Computed values

compound & symmetry & method & remark & top zone-centre optical mode [cm^-1] \\
\hline
Cd2ZnSSe2 & Imm2 & Stillinger-Weber (force field) & without LO-TO splitting & 424 \\